crystal & space group & case & functional & result \\
\hline
MgVSiO$_{5}$ & Cc & neutral Si-on-vanadium antisite defect (Si$_\text{V}$), 32 atoms/cell & vdW-DF-cx & net magnetic moment of the simulation cell (spin only) 3 μB; largest local magnetic moment (spin contribution) 0.962 μB \\
HfZrBiSb & P-3m1 & Ge substituting for Sb (next to 6 Zr), 1 in 8 & BEEF-vdW & substitution energy -0.74 eV \\
MgZn$_{7}$O$_{8}$ & C2/m & Cd incorporated on the Zn sublattice (Cd$_\text{Zn}$) (site 1 of 4), 1/21 substitution & r²SCAN & a-axis lattice constant 10.04 Å; unit-cell edge length b 3.029 Å; c-axis lattice parameter 10.50 Å; mean distance between the dopant and its 6 nearest neighbours 2.255 Å; ΔV/V (per-atom volumes) 1.590 % \\
Fe2Pt3Ni & P4/mmm & - & SevenNet-l3i5 (machine-learned potential) & average volume per atom 13.7 Å^3/atom \\
V$_{2}$GaC MAX phase & - & Al incorporated on the Ga sublattice (Al$_\text{Ga}$), 1/8 substitution & PET-MAD-S 1.6 (machine-learned potential) & substitution energy 0.03 eV \\
Ti$_{2}$NbC$_{2}$N (110) surface & I4mm & d$_{slab}$ = 13.0 Å & r²SCAN & near-Fermi-level density of states (DOS, window half-width ≈ 0.2 eV) 0.353 states/eV per atom \\
K2LaRuO6 & Fm-3m & - & revTPSS & near-Fermi-level density of states (DOS, window half-width ≈ 0.4 eV) 0.479 states/eV per atom \\
VIn$_{2}$Ga$_{2}$ & Fmmm & - & r²SCAN & enthalpy of formation -0.05 eV/atom \\